amorphous Ga-Zn oxide (Ga:Zn = 1:1), O atom (bonded to 1 Ga and 3 Zn; 2.89 Å from the defect) at interstitial H (charge -1; as H on metal; nearest metals Zn at 1.6 Å, Zn at 2.0 Å, Zn at 3.2 Å, Ga at 3.2 Å and Zn at 3.5 Å) by LAK on r²SCAN geometries (remark: such values missed their lab check; a learned potential made the glass; usually not the lowest form at this charge; the sign means little, as η is near 1) → ¹⁷O quadrupolar coupling constant C_Q -2.31 MHz
O vacancy capturing one H in amorphous In-W-O (In:W = 14:1), averaged over sites by r2SCAN meta-GGA (remark: a learned potential made the glass; not checked against measurements; leaves out levels buried in the valence band, so may be too shallow; some of its traps are shallow in r2SCAN, and may ionise in a larger cell) → filled Kohn-Sham defect level relative to the conduction band minimum, charge -1 -0.08 eV
polar orthorhombic (Pca21) HfO2 with Mg on 3.12% of the cation sites, compensating vacancies on 1.56% of the O sites and uncompensated vacancies on 3.12% of the O sites, stress-free, one quasi-random Hf31MgO61 cell by r²SCAN+rVV10 (remark: not checked against measurements) → ε_r^S (static, mean) 21.0, average ion-clamped dielectric constant ε_∞ 4.99, low-frequency dielectric constant along [100], the long axis, at constant strain 18.6, ε_22^S (static) 22.2, ε_33^S (static, polar axis c) 22.1
amorphous LaAlO3, reaction La-O + HBr → La-Br + H-O of one molecule with one La-O bond, mean over 3 typical bonds by rev-vdW-DF2 on r²SCAN+rVV10 geometries (remark: the same calculation in r2SCAN+rVV10 missed its lab check on reaction energies; a learned potential made the glass; the search is unsure in glasses with a metal; at some sites the attacked bond doesn't fully break; at some sites it includes a lasting rearrangement of the glass) → reaction energy relative to the gas-phase molecule and the pristine glass (negative = exothermic) 0.68 eV
fourth intermediate in the aqueous cleavage of the Ge-O bond of Ge(OH)F2-OGe(OH)3 (a cluster model of GeO2) by HF2⁻, 3 further explicit waters, etchant at 1 mol/L, associative path; at this point: adduct by ωB97M-V/SMD//B3LYP-D4 → Ge–O(leaving group) Wiberg bond index 0.55, intrinsic atomic orbital (IAO) charge on the Ge center 1.82 e, intrinsic atomic orbital (IAO) charge of the departing oxygen -0.93 e
2 F added to a regular As-As bond near the interface of Al2O3 on the As-terminated (001) face of GaAs, 1.0 Å below the upper Al2O3/As-terminated GaAs(001) interface (interface 1), in the GaAs by HSE06 hybrid DFT (remark: one site in one model; the passivant doesn't stay bonded at the defect; the defect moves or rebonds away from this site) → total spin magnetisation in charge state -2 0.00 μ_B
reaction Al(acac)Cl* → AlCl* + acac* on Al-terminated NiAl(100), acac: acetylacetonate by optB88-vdW//rev-vdW-DF2 (remark: the same calculation in rev-vdW-DF2 missed its lab check; the saddle has no imaginary mode on a rigid slab) → activation energy (E_a) relative to the adsorbed reactant state 1.03 eV
silicon-I, platinum–lithium defect pair (Pt_Si–Li_i), charge -1, spin 1, about Cs symmetry, nucleus: Si with 1 Pt at 2.35 Å, 3 Si at 2.35 to 2.40 Å and 1 Li at 2.69 Å, 2.35 Å from the atom with the most spin, mean of 2 alike by r²SCAN on HSE06 geometries (remark: the ground state is unsure; sensitive to the k-mesh) → atomic spin population (Voronoi partitioning) 0.198 electrons
first intermediate of the wet-etch step in which aqueous OH⁻ breaks the Si-Si bond of Si(SiH3)2(OH)-SiH3 (cluster model of silicon), 4 further explicit waters, etchant at 1 mol/L, associative path; at this point: adduct by B3LYP-D4/C-PCM → Si(central)–Si(leaving) bond length 2.355 angstrom
bare Ta(110) surface, C atom (in C2H5; bonded to 3 H and C, and to Ta of the surface) of reacted GaEt3 (split into C2H5Ga (on Ta), C2H5 (on Ta), C2H4 (on Ta) and H (on Ta)), surface coverage 0.81 nm⁻² by r²SCAN on r²SCAN+rVV10 geometries (remark: other products may be lower) → initial-state Bader charge of C (no core hole) -0.04 e, Bader charge on C in the core-hole state, including the charge of the hole -1.11 e, number of electrons gained by the adsorbate on core-hole formation from Bader analysis, which overestimates the charge transfer 0.61
gaseous Ni(OH)(dmap)⁺, doublet, cation of: (1-dimethylamino-2-propoxo)(hydroxo)nickel by ωB97X-D3(BJ) → distance from the nickel centre to a ligand oxygen atom 1.696 angstrom, internuclear separation R(Ni–N) 1.879 angstrom, smallest N–Ni–O bond angle 89 °, max. bond angle N-Ni-O 107 °, ∠O–Ni–O 163 °
h-BN [P63/mmc], Be on B's site, at the measured lattice, charge 0, spin 1/2, about C2v symmetry, nucleus: B with 3 N at 1.44 to 1.45 Å, 1.44 Å from the atom with the most spin, mean of 2 alike by DD-PBE0 on HSE06 geometries → ¹¹B isotropic HFCC -16.7 MHz, ¹¹B anisotropic hyperfine constant b (A∥ = a + 2b) 2.65 MHz, e²qQ/h for ¹¹B 3.74 MHz, atomic spin population (Voronoi partitioning) -0.011 electrons